First-principles data

Crystal; Space group; System; Method; Remark; Result
perovskite compound SrZrO3; -; Pnma phase, no external stress, a ≤ b ≤ c in pseudocubic notation; LDA; this method missed its lab check; "unit-cell dimension a 4.047 Å; unit-cell dimension b 4.059 Å; cell length c 4.059 Å; formula-unit volume 66.68 Å³"
2H-tungsten(IV) sulfide; -; point defect Ca_W; r2SCAN+rVV10; this charge state isn't settled; Bader charge of the Ca atom in charge state -2 1.28 e
reaction 5/2 [Al(N(CH3)2)3]2(g) + TiF4(g) → TiAl(s) + 4 AlF(g) + 15/2 HN(CH3)2(g) + 15/2 CH3NCH2(g); -; -; ωB97M(2) with measured sublimation enthalpies and rev-vdW-DF2's formation energy of the solid; the same calculation in ωB97M-V missed its lab check; enthalpy change of the reaction at 298 K 22.51 eV
NiAl (CsCl prototype), Σ3 (112)[1-10] symmetric tilt grain boundary, Al on Ni site; -; one antisite atom per 0.80 nm²; r2SCAN; not checked against measurements; "embrittling potency per antisite atom in the Rice-Wang model, in the sign convention negative = embrittler and positive = cohesion enhancer, for the most stable site on either fracture surface -1.27 eV; change in the work of separation per unit area, antisite atom at its most stable site on either fracture surface -0.25 J m⁻²; antisite free-surface segregation energy, preferred site on either fracture surface vs bulk NiAl substitutional site (negative if favourable) -1.77 eV"
gas-phase dissociative ionization e⁻ + InCl3(py) → InCl3 + pyridine⁺ + 2 e⁻; -; py: pyridine; PBE0-D3(BJ)//ωB97X-D3(BJ); not checked against measurements; thermochemical threshold at 0 K 10.34 eV
OH-terminated m-HfO2(-111) (terminal OH: 2.3 nm⁻², bridging OH: 2.3 nm⁻²); -; "surface O atom (bonded to 3 Hf, and to Hf of the adsorbate; 1.3 Å below the adsorbate-free surface's top heavy atom) beside intact adsorbed Hf(OMe)4, at a coverage of 0.76/nm²"; r2SCAN ΔSCF on r2SCAN+rVV10 geometries; "its lab check passed, but had no case like this; a bond of the surface opens"; "O 1s core-level binding energy (CLBE, from the surface's pre-adsorption vacuum level, aligned to one measured peak) 535.34 eV; O 1s chemical shift referenced to the substrate's own O 1s line 0.14 eV; O 1s core-level shift excluding final-state screening, relative to the same line of the substrate 0.01 eV; core-hole screening contribution to the O 1s BE shift relative to the substrate signal 0.13 eV"
SiH3 adsorbed on bare RuAl(110); -; coverage 1.00 per nm², reacted: split into SiH (on Ru) and 2 × H (on Ru), 2 Si-H bonds opened; rev-vdW-DF2; "the same calculation in r2SCAN+rVV10 missed its lab check; other products may be lower"; reactive adsorption energy relative to the gas-phase molecule (negative = exothermic) -4.60 eV
clean (10-10) surface of AlN; -; "surface N atom (bonded to 4 Al; 0.1 Å below the adsorbate-free surface's top heavy atom) beside reacted CF2 (split into CF (on Al and N) and F (on Al)), at a coverage of 1.08/nm²"; r2SCAN on r2SCAN+rVV10 geometries; other products may be lower; "ground-state Bader charge of N -2.39 e; Bader charge on N in the core-hole state, including the charge of the hole -1.75 e"
aluminium (Al); Fm-3m, #225; F-F pair (F off-centre on a vacant Al site), 108-site supercell, 2.56 Å apart, on lattice sites 2.82 Å apart, sharing no host neighbours, one F beside 2 Al, one F beside 3 Al; r2SCAN; "this method missed its lab check on indium's pairs in Cu and Ag; may include binding to the vacancy beside F; the interaction reaches far, so further shells and periodic images may matter"; binding energy of the complex (positive if association is favoured) 0.816 eV
elemental silicon (Si); -; point defect Mg_Si, charge +1, spin 3/2, about Td symmetry, nucleus: Si with 4 Si at 2.35 to 2.36 Å, 7.73 Å from the atom with the most spin, mean of 12 alike; DD-PBE0 on HSE06 geometries; -; net spin within the atom's Voronoi cell 0.016 electrons
the gas-phase dissociation ZrCl(NH2)3 → ZrCl(NH2)2 + NH2; -; -; PBE0-D3(BJ)//ωB97X-D3(BJ); not checked against measurements; BDE at 0 K 4.13 eV
[Au(NH3)3(H2O)]^3+ + NH3 <=> [Au(NH3)4]^3+ + H2O (aqueous); -; -; LC-ωPBE-D3(BJ)/SMD//B3LYP-D4 with no outer waters; "the same calculation in ωB97M-V/SMD missed its lab check; the method's mean absolute error on like measurements is 8.8 log units"; binding constant expressed as log10 K at 25 °C 17.2
hydrogen at the coincidence-lattice interface of molybdenum (110) with the (0001) face of β-phase Si3N4; -; Γ = 1/1.05 atoms/nm², 15:2 interface supercell, twisted by 19.5°, Si3N4 lattice strained 3.6% and 1.5%; r2SCAN; "not checked against measurements; an idealized interface, with no sites tried inside the Si3N4"; lowest segregation energy, referenced to an interstitial site in bulk Mo (negative values favour segregation) -1.09 eV
bare Rh(111); -; "Si atom (in C4H13NSi2; bonded to N and 3 C) of reacted SiMe3(NHSiMe3) (split into C4H13NSi2 (on Rh) and 2 × CH3 (on Rh)), coverage 1.01 per nm²"; r2SCAN ΔSCF on r2SCAN+rVV10 geometries; "not checked against measurements; other products may be lower; the hole is probably overscreened in this small cell"; "core-level Si 2p3/2 binding-energy shift (relative to Si bonded to N and 3 C in gaseous SiMe3(NHSiMe3), after adding the adsorbate-free surface's work function) 0.18 eV; final-state (screening) part of the Si 2p3/2 shift (relative to Si bonded to N and 3 C in gaseous SiMe3(NHSiMe3), after adding the adsorbate-free surface's work function) -1.71 eV"
the reaction CCHCHO* + O* → CCHCO* + OH* on Ru(0001); -; -; harmonic transition-state theory on r2SCAN+rVV10//rev-vdW-DF2; the same calculation in rev-vdW-DF2 missed its lab check on barriers; "log10 k_fwd (s⁻¹ per site, unit coverages) at 200 °C -3.8; log10 k_fwd (s⁻¹ per site, unit coverages) at 300 °C -0.9; log10 k_fwd (s⁻¹ per site, unit coverages) at 400 °C 1.1; log10 of the site-normalized backward rate constant in s⁻¹ at unit coverages, 300 °C 3.4"
monolayer MoS2 on a polar monolayer of CuGaP2Se6; -; 2×2 on 1×1 cells, the polar layer strained to fit, the polar layer's dipole towards MoS2, which lies on its side with the Cu; HSE06 on r2SCAN+rVV10 geometries; not checked against measurements; "valence band maximum relative to the vacuum above (at K in the supercell's folded zone) -6.138 eV; fraction of the VBM state localized on layer 1 from the bottom 98 %; fraction of the VBM state localized on layer 2 from the bottom 2 %; conduction band minimum relative to the vacuum above (at K in the supercell's folded zone) -4.213 eV; CBM weight on layer 1 from the bottom 0.00 %; CBM weight on layer 2 from the bottom 100 %"
N vacancy near the Si3N4/Al0.25Ga0.75N interface, polar faces of Al0.25Ga0.75N; -; 1.2 Å into the amorphous Si3N4 from interface 1, the metal face, (0001), of Al0.25Ga0.75N against Si3N4, total charge +2, reaction: H in the N vacancy → the vacancy + H on a nearby anion; HSE06; "one path at one site in one model; a higher saddle may be missing; more than one step, with one saddle converged; not checked against measurements"; activation energy of the forward reaction 2.56 eV
benzene adsorbed on bare θ-TaN(0001), ending in Ta; -; not dissociated, surface concentration 1.12E14 cm-2; r2SCAN+rVV10; the surface is metastable, as it has a lower form; "shortest bond from adsorbate C to surface Ta 2.36 Å; largest Δd(C-C) on adsorption 0.153 Å"
amorphous In-Ga-Zn oxide (In:Ga:Zn = 2:1:2); -; "O atom (bonded to 3 In; 3.59 Å from the defect) at an O vacancy holding one H (charge +1; as H on metal; the missing O was bonded to 1 In, 1 Ga and 1 Zn; nearest metals Ga at 1.6 Å, Zn at 2.0 Å, In at 2.4 Å, Zn at 3.5 Å and Zn at 3.7 Å)"; HSE06 on r2SCAN geometries; "such values missed their lab check; a learned potential made the glass"; C_Q(¹⁷O) 3.51 MHz
isolated system of one neutral lanthanum atom and one neutral thallium atom; -; classical trajectories on the repulsive branch of the lowest potential curve found, at the stated c.m. energy; scalar-relativistic ωB97M-V; not checked against measurements; "momentum transfer cross-section σmt at a collision energy of 100 eV 6.24 Å²; momentum transfer cross-section σmt at a collision energy of 300 eV 4.01 Å²; momentum transfer cross-section σmt at a collision energy of 1000 eV 2.34 Å²; momentum transfer cross-section σmt at a collision energy of 3000 eV 1.31 Å²"
gas-phase NCO⁺ formation via e⁻ + SiCl(NCO) → SiCl + NCO⁺ + 2e⁻; -; -; PBE0-D3(BJ)//ωB97X-D3(BJ); not checked against measurements; thermochemical threshold at 0 K 16.39 eV
single layer of NbOI2-type NbOCl2; -; lowest form kept from a search in a 1×1 cell, on the polar form's lattice, space group P2/m; r2SCAN+rVV10; "not checked against measurements; only roughly relaxed, and may have returned to the polar or another known form"; "total energy with respect to the polar structure 10.00 meV per 8-atom cell; magnitude of the electrostatic potential step across it 0.000 V; distance between the top and bottom atomic planes 3.91 Å"
amorphous In-Ga-Zn-O (In:Ga:Zn = 3:1:1); -; O atom (bonded to 2 In and 1 Zn at 1.97 to 2.26 Å), sample 2, generated by quenching, no defect introduced; r2SCAN with semicore states; "such values missed their lab check; a learned potential made the glass"; C_Q(¹⁷O) 3.47 MHz
I_W defect 3.1 Å beneath the Si-terminated surface of tetragonal WSi2(112); -; -; rev-vdW-DF2; "this method missed its lab check on pure metals; metastable, as a structure with a displaced host atom lies over 1 eV lower; reference state: metastable, as a structure with a displaced host atom lies lower"; segregation energy relative to the equivalent site 5.1 Å below the surface (negative if this site is favored) -1.22 eV
the aqueous cleavage of the Si-Ge bond of SiHF2-GeH3 (a cluster model of SiGe) by water; -; 3 further explicit waters, in pure water, associative path; DLPNO-CCSD(T)/CBS//B3LYP-D4 plus ωB97M-V/SMD solvation; this method missed its lab check; "complexation free energy at 25 °C (reactant complex minus separated reactants) 25.8 kJ mol⁻¹; Gibbs free energy of the first transition state (Si-O bond formation and 2 H transfers) relative to the separated reactants at 25 °C 63.9 kJ mol⁻¹; Gibbs free energy change for forming the intermediate adduct from the separated reactants at 25 °C 39.1 kJ mol⁻¹; Gibbs free energy of TS2 (Si–Ge bond cleavage with 2 H transfers) relative to the separated reactants at 25 °C 71.3 kJ mol⁻¹; free energy of the product complex with respect to the isolated reactants at 25 °C -84.6 kJ mol⁻¹"
N adatom on Si-terminated TaSi2(10-12); -; -; r2SCAN+rVV10//rev-vdW-DF2; "the same calculation in rev-vdW-DF2 missed its lab check; the surface itself rearranges"; energy of formation from NH3(g) and H2(g) -0.44 eV
short-circuited Co/wz-GaN/Co heterostructure with all layers (0001)-oriented; -; 8 cation planes thick, hcp Co strained to fit the film, abrupt single-domain model; LDA on r2SCAN+rVV10 geometries; "the same calculation in HSE06 missed its lab check; an electrode reconstructed; in GaN, electron barriers came out too high and hole barriers too low"; "electron Schottky barrier height with polarization pointing away from the interface 0.64 eV; electron Schottky barrier height with polarization pointing toward the interface 1.06 eV; hole injection barrier at the electrode from which the polarization points away 1.31 eV; depth of the valence-band maximum below the electrode Fermi level (P toward the interface) 0.89 eV"
zinc-blende boron monophosphide; -; point defect Sb_B, net charge +2 per defect, number density 1 x 10^20/cm^3, scattering by free charge carriers excluded; r2SCAN + T-matrix and Boltzmann transport; this method missed its lab check on dopants that give free carriers; "κ_lat(200 K) 195 W/(m K); κ_lat(400 K) 109 W/(m K); κ_lat(600 K) 80.5 W/(m K)"
methylated a-SiO2 representing SiOCH, with surface densities of 2.8 nm⁻² for Si-CH3 and 1.4 nm⁻² for OH; -; reaction AsH3 → AsH2* + H* (with the H going to the surface's O, opening one of the surface's Si-O bonds), 1.45 nm² slab cell, gas phase at 10 Pa; transition-state theory on r2SCAN+rVV10; "this method missed its lab check on sticking probabilities; a lower path may exist; one patch of a glass that a learned potential made; the product can fall back, so it assumes a further step that takes 1 s; the slab may have a lower form; with estimated vibrations"; "log10 of net reaction events per site per second at 150 °C, disregarding competing reactions -29.7; log10 of net reaction events per site per second at 250 °C, disregarding competing reactions -26.6; log10 of net reaction events per site per second at 350 °C, disregarding competing reactions -24.5; log10 of net reaction events per site per second at 450 °C, disregarding competing reactions -22.9"
gas-phase reaction SiMe4 + HF → SiMe3F + CH4; -; -; ωB97M-V//PBE0-D3(BJ); "not checked against measurements; the barrier from the reactants' complex may be much higher"; "enthalpy of activation, ΔH‡, at T = 298 K for a single step, with separated reactants as the zero of enthalpy 141.2 kJ mol⁻¹; single-step activation free energy from separated reactants at 298 K and 1 bar 180 kJ mol⁻¹; single-step activation free energy from separated reactants at 500 K and 1 bar 208 kJ mol⁻¹; single-step activation free energy from separated reactants at 700 K and 1 bar 236 kJ mol⁻¹"
copper (Cu); Fm-3m, #225; cleavage through a sheet of La on Cu sites in the (111) plane, 1 La per 4 primitive in-plane unit cells (planar density 4.52 × 10¹⁴ cm⁻²), electrically neutral cell, fracture plane between layers initially 2.06 Å apart; RPBE on rescaled r2SCAN geometries; "not checked against measurements; the guests by themselves already part the crystal"; "change in unrelaxed cleavage energy per La atom with respect to the pristine crystal -1.38 eV; peak cohesive stress in unrelaxed cleavage, approximated by the stress at r2SCAN's peak-stress opening 6.62 GPa; relative change in cohesive strength vs. the pure crystal (estimated at the r2SCAN peak-stress separation) -61.8 %"
bare TiN(100) slab; -; "MoOCl4 adsorbed on a full inhibitor layer of butanethiol (bound by BuSH → C4H9S* + ½ H2; 5.6 per nm²), less one molecule per cell,, supercell area of 1.78 nm²"; transition-state theory on rev-vdW-DF2//r2SCAN+rVV10; "not checked against measurements; it binds more strongly between the inhibitors; rates may be too high at low temperature; the adsorbed precursor is ionized, so this holds only at about one per cell; the reference layer relaxed to a lower form; with estimated vibrations"; "Arrhenius activation energy of molecular desorption at 400 °C 0.94 eV; base-10 logarithm of the rate constant for desorption of the intact molecule in s⁻¹ at 250 °C 7.5; base-10 logarithm of the rate constant for desorption of the intact molecule in s⁻¹ at 400 °C 9.6; base-10 logarithm of the rate constant for desorption of the intact molecule in s⁻¹ at 550 °C 10.8"